Be3ZnSTeSe2 (010) (Cm, monoclinic), 11.4 Å film | PBE | γ_surf 0.60 J/m^2
Mg3Zn2O5 (001) (Immm, orthorhombic), 22.7 Å film | PBE0@PBE | calculated band gap 3.64 eV
HfZrO4 (I41/a) | PET-OMat-S (machine-learned potential) | volume per atom 11.4 Å³ per atom
W2Ni (110) (I4/mmm, tetragonal), 9.0 Å film | PBE | DOS within ~0.2 eV of E_F 1.756 states/eV per atom
Zn2STe (11-20) (P3m1, trigonal), 6.1 Å film | vdW-DF2 | electron affinity 3.89 eV
Pt10GaAlP2 (Pmmm, orthorhombic), neutral point defect Al_Pt (site 4 of 4), 28-atom cell, from the pure elements | PBEsol | E_form 0.07 eV
PdTaNbS6 (Cm), sheet, 2 layers | PBE+D3(BJ) | work function 5.52 eV
Hf2Nb2Mo2C5 (Cm, monoclinic), point defect W_Mo (site 2 of 2), 16.7% W | PBE | DOS within ~0.4 eV of E_F 0.347 states/eV per atom
CO2 (0001) (P3_121, trigonal), 7.7 Å film | MACE-MPA-0 (machine-learned potential) | γ_surf -1.00 J/m^2
Si (110) (C2/m, monoclinic), 6.5 Å film, hydrogen-capped | PBEsol | electron affinity 3.12 eV
Ti4MoN5 (C2/m) | PBEsol | unit-cell edge length a 9.929 angstrom | cell parameter along the b axis 2.966 angstrom | c-axis lattice parameter 7.348 angstrom
Li4H3ZnN3 (Imm2) | SevenNet-0+D3(BJ) (machine-learned potential) | bulk modulus B_0 67 GPa
SnPtS4 (P2/m, monoclinic), 2D form, 2 layers | optB86b-vdW | electron affinity 5.02 eV
HfSn4S10 (C2/m, monoclinic), 2D form, 1 layer | PBE+D3(BJ) (remark: doubtful: the k-mesh, or the interpolation on it, may be too coarse) | formation energy per atom -0.65 eV per atom
L11 NiCu (R-3m, rhombohedral), neutral point defect H_i, 32-atom cell | r²SCAN | largest local spin magnetic moment μ_spin 0.334 μ_B
RuPd2NiGe2 (001) (P-4m2, tetragonal), 6.5 Å film | r²SCAN | DOS within ~0.2 eV of E_F 1.058 states/eV per atom